DFT results

Calculations on monoclinic RbKTeBr4I2 (space group Cm) with DFT (PBEsol) yield an enthalpy of mixing ΔH_mix from the C2/m end members K2TeBr4I2 and Rb2TeBr4I2 of 1.027 meV atom⁻¹.